DFT results

Zn3Al (space group P4/mmm)
functional: DFT-r2SCAN
real part ε1 of the complex permittivity for 633 nm light: -25
imaginary part of the dielectric function at 633 nm: 11